Al6PAs3Sb2 [Pmm2, No. 25], neutral V_{As} defect (site 2 of 3), 24-atom simulation cell, with respect to the elemental phases by SevenNet-0 (machine-learned potential) → defect formation enthalpy ΔHf 3.02 eV